First-principles data

[r2SCAN+rVV10 with HSE06 band edges] tetragonal NbP(101)/stannite Cu2CdGeTe4(001) contact (remark: this method failed a lab check: a barrier's change between two metals on one substrate): n-type Schottky barrier = 0.40 eV, p-type Schottky barrier = 0.13 eV
[HSE06 with spin–orbit coupling] GaAs1−xSbx (x = 0.4375)/InxGa1−xAs (x = 0.1875) interface, coherently strained to (001)-oriented In0.1875Ga0.8125As: ΔEc (second layer relative to the first layer) = -0.331 eV, ΔEv (first layer relative to the second layer) = 0.484 eV, computed Eg(first layer) = 0.828 eV, computed Eg(second layer) = 0.981 eV